Computed values

Task: estimate the r²SCAN with half a core hole result for an O atom (neighbours Ga at 1.90 Å (which has 5 O), In at 2.12 Å (5 O), In at 2.17 Å (5 O), In at 2.35 Å (5 O); 3.16 Å from the defect) at an O vacancy (charge +2; the missing O was bonded to 2 In and 2 Zn; nearest metals In at 2.0 Å, Zn at 2.4 Å, In at 2.7 Å, Zn at 2.8 Å and In at 3.4 Å) in amorphous multicomponent oxide with In, Ga and Zn cations in a mole ratio of 4:1:1 (remark: such values missed their lab check; a learned potential made the glass; includes a lasting rearrangement of the glass).
Answer: O K-edge absorption onset shift relative to the same atom without the defect -0.28 eV and O K-edge absorption centroid shift relative to the same atom without the defect 0.00 eV

Q: What does ωB97M-V//ωB97X-D3(BJ) give for the gas-phase dissociation TeOBr2 → TeBr2 + O (remark: not checked against measurements)?
A: The BDE at 0 K is 3.39 eV.

Q: What does rev-vdW-DF2//r²SCAN+rVV10 give for the reaction Ni(PF3)* + PF3(g) → Ni(PF3)2* at a top Ni atom (originally bonded to 5 Cl) on NiCl<sub>2</sub>(10-14) (periodic surface cell, 1.44 nm² in area) (remark: not checked against measurements; another spin state is close in energy)?
A: The reaction energy of ligand uptake is 0.50 eV.

Q: What does ωB97M-V//ωB97X-D3(BJ) give for the gas-phase dissociation Al(SiMe3)Cl2⁻ → AlCl2 + SiMe3⁻ (remark: not checked against measurements)?
A: The D(0 K) is 3.14 eV.

Q: What does r²SCAN+rVV10 give for a surface O atom (bonded to 2 Hf; accepting an H bond from N; 1.4 Å below the adsorbate-free surface's top heavy atom) beside reacted Hf(NMe2)4 (turned into C8H25HfN4 (with H from the slab, on Hf and O)) on amorphous HfO<sub>2</sub> with a surface OH density of 6.7 nm⁻² (areal coverage of 0.84 per square nanometer) (remark: one small patch, and a learned potential made the glass; other products may be lower)?
A: The d(O–Hf) is 2.02 Å and the acceptor···H separation in the H bond accepted from N–H is 1.78 Å.

Task: estimate the r²SCAN+rVV10 result for a 4-atom Mo cluster on bare CoSi2(111), ending in a Si-Co-Si trilayer (lowest flat-lying form) (remark: the flat form isn't level).
Answer: minimum Mo–Mo distance within the cluster 2.55 Å, closest contact with a surface Si atom 2.38 Å, cluster net charge from Bader analysis 0.95 e, total Hirshfeld spin moment of the cluster 2.6 μB and E<sub>adh</sub>, frozen free-cluster reference (positive = bound) 15.89 eV

Q: What does DD-PBE0 on r²SCAN geometries give for a single interstitial Co atom in a-Al<sub>2</sub>O<sub>3</sub> (total charge +1, E<sub>F</sub> halfway between the band edges, sample mean over cells with the metal at each cell's lowest-energy site) (remark: not checked against measurements; a learned potential made the glass)?
A: The E<sub>sol</sub> (ref. free Co atom) is -2.66 eV.

Task: estimate the optB88-vdW//r²SCAN+rVV10 result for the reaction MoO2Cl2 → MoO2Cl* + Cl* on OH-terminated amorphous TiO<sub>2</sub> (4.1 OH nm⁻²) (1.46 nm² of surface per supercell) (remark: not checked against measurements; one patch of a glass that a learned potential made).
Answer: energy of the adsorbed products relative to the separated reactants -0.92 eV

Task: estimate the PW6B95-D3(BJ)//ωB97X-D3(BJ) result for the gas-phase protolysis Si(CH3)3(N(CH3)2) + HCOOH → Si(CH3)2(N(CH3)2)(OCHO) + CH4 (remark: the same calculation in ωB97M-V missed its lab check on activation energies).
Answer: activation enthalpy ΔH‡ at 298 K for the singlet pathway from isolated reactants 144.7 kJ/mol

Task: estimate the transition-state theory on rev-vdW-DF2 with r²SCAN+rVV10's prefactor result for a single Pd adatom on Si(111), with one H on each top Si atom (remark: the same calculation in r2SCAN+rVV10 missed its lab check on barriers; it lies within the top layers, so is no ordinary adatom).
Answer: single-path hopping rate in the most favorable direction at 25 °C 1.4e+06 s⁻¹, single-path hopping rate in the most favorable direction at 100 °C 2.7e+07 s⁻¹, single-path hopping rate in the most favorable direction at 250 °C 8.2e+08 s⁻¹ and single-path hopping rate in the most favorable direction at 400 °C 5.4e+09 s⁻¹

Q: What does r²SCAN on rescaled RPBE geometries give for Cl trapped at a vacancy in Ni (space group Fm-3m) (ferromagnetic, Cl next to 12 Ni, including the vacancy's formation, Cl taken from HCl with release of H2) (remark: not checked against measurements; this functional tends to overestimate metals' moments)?
A: The dissolution energy neglecting zero-point vibrations is 3.37 eV and the solution energy including RPBE zero-point energy is 3.34 eV.

Task: estimate the r²SCAN+rVV10//rev-vdW-DF2 result for Zn(ads) on Mo(110) predosed with Zn to 14.3 atoms per nm² (slab area 1.12 × 10⁻¹⁴ cm² per cell) (remark: the same calculation in rev-vdW-DF2 missed its lab check on clean surfaces).
Answer: binding energy to the surface (negative if bound) -1.08 eV and coverage-induced change in adsorption energy from the clean surface (positive if weaker) 0.82 eV